[HSE06+D3] triclinic O15PdTe7 (P1): E_form = -0.90 eV/atom
[r²SCAN+rVV10] orthorhombic C3GaN5 (Pmmn): theoretical Eg (direct) = 2.15 eV
[r²SCAN+rVV10] monoclinic Ni3P3V (C2/m): volume per atom = 12.3 Å3/atom
[r²SCAN+rVV10] trigonal Cu2PdSb2 (P-3m1): E_form = -0.03 eV/atom
[r2SCAN] Ga2B3 (P1): E_form = 0.06 eV/atom
[HSE06+D3] CdZn4Te5 (R3m): theoretical Eg (direct) = 2.02 eV, mass density = 5.85 g/cm3, formation energy with respect to competing phases = 12 meV per atom
[LAK] trigonal Ba2Mg3P4Zn (P-3m1): mass density = 3.60 g/cm3, formation energy with respect to competing phases = 6 meV per atom
[HSE06] tetragonal Mg2O7P2 (P4_2/ncm): theoretical Eg (direct) = 6.75 eV
[r2SCAN] monoclinic Be2Cu2O5 (Pm): mass density = 3.95 g/cm3, formation energy with respect to competing phases = 174 meV per atom, E_coh = 4.79 eV/atom, DOS(EF) = 0.26 per eV per atom
[r2SCAN] LiTaNb2N4 (Pnn2): E_form = -1.39 eV/atom
[PBEsol] tetragonal BeFe6Ga (I4_1/amd): K0 = 164 GPa
[PBEsol+DMFT at 600 K with U = 7.9 eV and a fixed double counting] Co9Si (R-3m), u: 7.9, double counting: fixed, bands: pbesol, kelvin: 600: spectral weight on magnetic ions normalised to the total at the poorer edge of the DMFT energy gap, assigned 0 if there is no gap or a broad band sets it = 0.00 %
[r2SCAN] monoclinic As2Nb (C2/m): energy released on N2 uptake = 1.70 eV per molecule, first-step N2 uptake by mass = 5.8 %
[r²SCAN+rVV10] monoclinic Ag2CdSe2SiTe2 (C2): theoretical electronic band gap = 0.81 eV
[r²SCAN+rVV10] Sn2WO4 (P21/c): volume per atom = 15.2 Å3/atom
[r²SCAN+rVV10] triclinic AgCu3O2P (P1): mass density = 6.60 g/cm3, formation energy with respect to competing phases = 90 meV per atom, E_coh = 4.33 eV/atom, DOS(EF) = 0.16 per eV per atom
[r2SCAN] ScRhB (Cmcm): theoretical electronic band gap = 0.00 eV
[r2SCAN] monoclinic AsPSrZn2 (P2_1/m): mass density = 5.03 g/cm3, formation energy with respect to competing phases = 3 meV per atom, E_coh = 3.02 eV/atom
[r²SCAN+U] rhombohedral MgMnO2 (R-3m): shear modulus μ = 94 GPa, E-modulus = 236 GPa
[HSE06+D3] monoclinic Be3F12O16SeTe8 (Pm): theoretical Eg (direct) = 5.18 eV, mass density = 4.70 g/cm3, formation energy with respect to competing phases = 26 meV per atom
[r2SCAN] trigonal BCo2Pd6 (P-3m1): K0 = 169 GPa
[r2SCAN] monoclinic Au2O3Zn2 (P2/c): mass density = 10.13 g/cm3, formation energy with respect to competing phases = 39 meV per atom, E_coh = 3.56 eV/atom, DOS(EF) = 0.08 per eV per atom
[r²SCAN+rVV10] tetragonal BiMgNi2 (P4/mmm): E_form = 0.07 eV/atom
[r²SCAN+rVV10] GaSnTaS5 (P-3), no spin: mass density = 5.06 g/cm3, E_coh = 4.60 eV/atom, DOS(EF) = 0.26 per eV per atom